DFT results

| Formula | Space group | System | Method | Electronic density of states near the Fermi level (within about 0.2 eV) [states/eV per atom] | Strain energy [meV per atom] | σ_uniaxial (tensile > 0) [GPa] |
|---|---|---|---|---|---|---|
| Ta₃Ti₂W₃ | Immm, no. 71 | +1.6% uniaxial strain along [001], other dimensions held | HSE06 hybrid DFT | 0.675 | 4.224 | 4.915 |